Simulation summary

When cubic AlIrTiBe (F-43m) is calculated with r²SCAN, the bulk modulus is 191 GPa. We ran PET-OMat-S (machine-learned potential) on tetragonal Pt3SrB (P4mm) and found that its bulk modulus is 145 GPa.